Task: estimate the HSE06 on r²SCAN geometries result for an O atom (bonded to 2 In and 1 Ga; to 3 In and 1 Ga without the defect; 3.64 Å from the defect) at interstitial H (charge -1; as a hydroxyl; nearest metals Ga at 2.4 Å, Zn at 2.7 Å, In at 2.7 Å, Ga at 2.9 Å and Ga at 3.0 Å) in amorphous InGaZnO4 (remark: such values missed their lab check; a learned potential made the glass; metals trap two of the electrons, and in HSE06 such forms are almost never as stable as charge +1; includes a lasting rearrangement of the glass).
Answer: ¹⁷O C_Q 5.21 MHz